Y2Sc3Se5 (P3m1, #156) | r²SCAN | shear modulus 50 GPa | Young's modulus 125 GPa
Co4Ni3Cu (P-6m2, #187) | r²SCAN | shear modulus 87 GPa | Young's modulus 230 GPa
Li2ThWN4 (Pc, #7) | r²SCAN | shear modulus 20 GPa | Young's modulus 54 GPa
V2Mo (P-3m1, #164), no spin | r²SCAN | shear modulus 64.2 GPa | Young's modulus 176 GPa
Li4Ga2Al (R-3m, #166) | r²SCAN | shear modulus 32 GPa | Young's modulus 76 GPa
BiAsO3 (P21/c, #14) | r2SCAN+D4 | shear modulus 27 GPa | Young's modulus 65 GPa
Ca5Fe2N4 (P4/ncc, #130) | r²SCAN | shear modulus 37 GPa | Young's modulus 93 GPa
HgZnTi2O6 (R3) | r²SCAN | shear modulus 66 GPa | Young's modulus 174 GPa
lithium metagallate (LiGaO2) (Cm, #8) | r²SCAN | shear modulus 50 GPa | Young's modulus 128 GPa
metaboric acid (HBO2) (P1, #1) | r²SCAN | shear modulus 70 GPa | Young's modulus 159 GPa
Li2Y2MgHfZr2N7 (R3m) | r²SCAN | shear modulus 132 GPa | Young's modulus 317 GPa
HgCdZn (C2/c, #15) | r2SCAN+rVV10 | shear modulus 15 GPa | Young's modulus 41 GPa